| Compound | Case | Theory | Remark | Result |
|---|---|---|---|---|
| thermal ALD of CuAl on Al/Cu-terminated η2-CuAl(001) (axes b < c < a) from Cu(dmap)2, then Al(CH3CH(CH2)CH3)3 | doses: 10 Pa for 2 s then 100 Pa for 10 s, with 5 s purges, dmap: 1-dimethylamino-2-propoxide | a mean-field microkinetic model on r2SCAN+rVV10//rev-vdW-DF2 (worse than guessing on published processes) | this model missed its lab check; growth from the precursor alone may be false; the precursor already loosens a ligand as it lands; the model has no sink for the precursor's carbon, so any that stays limits growth; saturation is unsure, as dense layers rebuild the surface; unlimited, CVD-like growth from an endless supply of gas, off the film's composition, with solid Al2O3 favoured; the co-reactant alone keeps depositing its own metal | net Al deposition per ALD cycle at 200 °C 0.00 atoms/nm²; net Cu deposition per ALD cycle at 200 °C 0.31 atoms/nm² |
| thermal RhAl ALD (substrate: Al/Rh-terminated RhAl(110), dose order: [RhCl(PF3)2]2, Al(CH3)2Cl, H2) | doses: 10 Pa for 2 s then 100 Pa for 10 s then 100 Pa for 10 s, with 5 s purges | a mean-field microkinetic model on rev-vdW-DF2 (worse than guessing on published processes) | this model missed its lab check; growth from the precursor alone may be false; self-limited growth, off the film's composition, with solid Rh2P favoured | net Al deposition per ALD cycle at 200 °C 2.5 atoms/nm² |
| thermal ALD of CuAl2 on Al/Cu-terminated θ-CuAl2(101) from Cu(P(CH3)3)Cp, then Al(CH3)3 | doses: 10 Pa for 2 s then 100 Pa for 10 s, with 5 s purges | a mean-field microkinetic model on rev-vdW-DF2 (worse than guessing on published processes) | this model missed its lab check; the precursor already loosens a ligand as it lands; the model has no sink for the precursor's carbon, so any that stays limits growth; saturation is unsure, as dense layers rebuild the surface; self-limited growth, off the film's composition, with solid C favoured | net Al deposition per ALD cycle at 100 °C 0.00 atoms/nm²; net Cu deposition per ALD cycle at 100 °C 0.41 atoms/nm² |
| thermal ZrCl4/Al(CH3)3/H2 ALD process for ZrAl3 on the Al-terminated (110) face of D0₂₃-type ZrAl3 | doses: 10 Pa for 2 s then 100 Pa for 10 s then 100 Pa for 10 s, with 5 s purges | a mean-field microkinetic model on r2SCAN+rVV10//rev-vdW-DF2 (worse than guessing on published processes) | this model missed its lab check; saturation is unsure, as dense layers rebuild the surface; growth, with solid C favoured; the co-reactant alone keeps depositing its own metal | net Al deposition per ALD cycle at 300 °C 0.66 atoms/nm²; net Zr deposition per ALD cycle at 300 °C 0.22 atoms/nm² |
| thermal ALD of NiAl from Ni(iPr-amd)2 first, then Al(CH3)2Cl, then H2, on an Al-terminated NiAl(100) surface | doses: 10 Pa for 2 s then 100 Pa for 10 s then 100 Pa for 10 s, with 5 s purges, iPr-amd: N,N'-diisopropylacetamidinate | a mean-field microkinetic model on RPBE//rev-vdW-DF2 (worse than guessing on published processes) | this model missed its lab check; the model has no sink for the precursor's carbon, so any that stays limits growth; no growth of NiAl; that may be false, as this functional puts deposition too far uphill | net Al deposition per ALD cycle at 100 °C 0.00 atoms/nm²; net Ni deposition per ALD cycle at 100 °C 0.00 atoms/nm² |
| thermal ALD of CoAl on Al/Co-terminated CoAl(110) from Co(iPr-amd)2, then AlCl3, then H2 | doses: 10 Pa for 2 s then 100 Pa for 10 s then 100 Pa for 10 s, with 5 s purges, iPr-amd: N,N'-diisopropylacetamidinate | a mean-field microkinetic model on optB88-vdW//rev-vdW-DF2 (worse than guessing on published processes) | this model missed its lab check; the precursor already loosens a ligand as it lands; the model has no sink for the precursor's carbon, so any that stays limits growth; self-limited growth, off the film's composition | net Al deposition per ALD cycle at 400 °C 0.017 atoms/nm² |
| AB-type thermal ALD of IrAl on Al/Ir-terminated IrAl(110) (A = IrCl(CO)3, B = Al(CH3CH(CH2)CH3)3) | doses: 10 Pa for 2 s then 100 Pa for 10 s, with 5 s purges | a mean-field microkinetic model on rev-vdW-DF2 (worse than guessing on published processes) | this model missed its lab check; growth from the precursor alone may be false; the model has no sink for the precursor's carbon, so any that stays limits growth; saturation is unsure, as dense layers rebuild the surface; unlimited, CVD-like growth from an endless supply of gas, with solid C favoured; the amount may depend on the film's assumed reach | net Al deposition per ALD cycle at 300 °C 62 atoms/nm²; net Ir deposition per ALD cycle at 300 °C 57 atoms/nm² |
| thermal ALD recipe for Ni2Al3 on aluminum-terminated Ni2Al3(10-11) with Ni(iPr-dad)2 dosed before AlH(CH3)2 | doses: 10 Pa for 2 s then 100 Pa for 10 s, with 5 s purges, iPr-dad: 1,4-diisopropyl-1,4-diazabutadiene | a mean-field microkinetic model on optB88-vdW//rev-vdW-DF2 (worse than guessing on published processes) | this model missed its lab check; the precursor already loosens a ligand as it lands; the model has no sink for the precursor's carbon, so any that stays limits growth; the cycles deposit an excess of the co-reactant's metal, with solid AlN favoured; the co-reactant alone keeps depositing its own metal | net Al deposition per ALD cycle at 100 °C 85 atoms/nm²; net Ni deposition per ALD cycle at 100 °C 0.00 atoms/nm²; net Al deposition per ALD cycle at 300 °C 12000 atoms/nm²; net Ni deposition per ALD cycle at 300 °C 0.00 atoms/nm² |
| thermal ALD of Al3Ti on Al-terminated Al3Ti(110) from Ti(N(CH3)2)3Cp, then AlI3, then H2 | doses: 10 Pa for 2 s then 100 Pa for 10 s then 100 Pa for 10 s, with 5 s purges | a mean-field microkinetic model on optB88-vdW//rev-vdW-DF2 (worse than guessing on published processes) | this model missed its lab check; the model has no sink for the precursor's carbon, so any that stays limits growth; etching, with solid C favoured; that may be false, as this functional puts deposition too far uphill; the amount may depend on the film's assumed reach | net Al deposition per ALD cycle at 400 °C -11 atoms/nm²; net Ti deposition per ALD cycle at 400 °C -3.8 atoms/nm² |
| RuAl-on-RuAl(110) thermal ALD (Al/Ru-terminated starting surface, RuH2(PF3)4 pulse then Al(CH3)3 pulse) | doses: 10 Pa for 2 s then 100 Pa for 10 s, with 5 s purges | a mean-field microkinetic model on rev-vdW-DF2 (worse than guessing on published processes) | this model missed its lab check; growth from the precursor alone may be false; no growth of RuAl, with solid AlF3 favoured; that may be false, as this functional puts deposition too far uphill | net Al deposition per ALD cycle at 100 °C 0.00 atoms/nm²; net Ru deposition per ALD cycle at 100 °C 0.0058 atoms/nm² |
| thermal-mode ALD of Al3Ta, step 1 TaI5, step 2 Al(CH3)3, step 3 H2, on the Al-terminated Al3Ta(110) growth surface | doses: 10 Pa for 2 s then 100 Pa for 10 s then 100 Pa for 10 s, with 5 s purges | a mean-field microkinetic model on r2SCAN+rVV10//rev-vdW-DF2 (worse than guessing on published processes) | this model missed its lab check; growth from the precursor alone may be false; saturation is unsure, as dense layers rebuild the surface; no growth of Al3Ta, with solid C favoured; that may be false, as this functional puts deposition too far uphill; the amount may depend on the film's assumed reach; the co-reactant alone keeps depositing its own metal | net Al deposition per ALD cycle at 300 °C 0.0052 atoms/nm² |